Calculations on YSc2AlN4 in P2/m, #10 (uniaxial strain ε = -4.5% along [010]) with DFT (PBEsol) yield a V/N of 11.2 A^3/atom.
With DFT (PBEsol), we obtain for HfP2S6 in Fdd2, #43 (remark: doubtful) a m_e* of 1.69 m₀.
Calculations on ordered Zr0.4Ti0.6N in R-3m, #166 (external pressure of 3 GPa) with PET-OMat-S (machine-learned potential) yield a V/N of 10.5 A^3/atom.
Calculations on H in I4/mmm with PET-MAD-S 1.6+D3(BJ) (machine-learned potential) yield a V/N of 13.7 A^3/atom.
With r2SCAN meta-GGA, we obtain for cubic rubidium selenide a calculated band-gap energy of 2.20 eV.
Calculations on Fe2CoNi in P-6m2, #187 with DFT (PBEsol) yield a total magnetic moment per atom of 1.57 Bohr magnetons per atom.
With HSEsol, we obtain for Cd2ZnTe3 in Cm (Cm order) (remark: doubtful: it includes the strain energy of another functional's geometry) an energy relative to the Imm2 ordering of 4.127 meV atom⁻¹.
Calculations on ordered PbHf0.5Ti0.5O3 in I4mm, #107 with r2SCAN meta-GGA yield a formation energy of -2.64 eV/atom.
With DFT (PBE), we obtain for SrPbTi2S6 in P4/mmm, #123 a D(E) averaged from about 0.2 eV below to about 0.2 eV above E_F of 0.275 states/eV per atom.
With GFN1-xTB (tight binding), we obtain for Si3C2 in Cm, #8 (uniaxial strain ε = -0.8% along [010]) a calculated band-gap energy of 0.00 eV.
Calculations on Al2BN3 in P3m1 (at 2 GPa) with vdW-DF-cx yield a reciprocal of the direction-averaged inverse hole effective mass of 0.814 m₀.
With PET-OMat-S (machine-learned potential), we obtain for NbWTi2O8 in Cm (remark: doubtful: it relaxed to a cell whose proportions differ from the given one's by over 8%) a V/N of 12.9 A^3/atom.